{"compound": "Zr5ZnSn3", "space_group": "P63/mcm", "system": "silver at the zinc position, site fraction 1/4", "method": "r2SCAN", "density of states N(E) averaged over approximately E_F ± 0.4 eV [states/eV per atom]": 0.690}
{"compound": "Nb2V5Mo5", "space_group": "C2/m", "system": "neutral Mo-on-Nb antisite, 36-atom cell, from the pure elements", "method": "r2SCAN", "formation energy E_f [eV]": -0.25}
{"compound": "Ti2PSe2", "space_group": "R-3m", "system": "2D form, 2L", "method": "rVV10", "cleaving energy [J m⁻²]": 0.50}
{"compound": "AlBN2", "space_group": "P3m1", "method": "r2SCAN", "a-axis length [angstrom]": 2.857, "c-axis lattice parameter [angstrom]": 4.648}
{"compound": "Au2Ga2Sb", "space_group": "P63/mmc", "system": "(0001) surface, 19.2 Å film", "method": "HISS+SOC", "electron work function [eV]": 4.19}
{"compound": "SrOs2O6", "space_group": "P-31m", "method": "SevenNet-l3i5 (machine-learned potential)", "remark": "without LO-TO splitting", "maximum zone-center phonon frequency (no LO-TO splitting) [1/cm]": 630}
{"compound": "Nb3Au2", "space_group": "I4/mmm", "system": "tin at the gold position, site fraction 1/10", "method": "r2SCAN", "substitution energy E_sub [eV]": 0.44}
{"compound": "Zr3MoW", "space_group": "Cmcm", "method": "PET-MAD-S 1.6 (machine-learned potential)", "cell volume per atom [Å3/atom]": 19.9}